Computed values

## WTiS2Se2 (P3m1)
PW91 results
density of states within about 0.2 eV of the Fermi energy: 0.321 states/eV per atom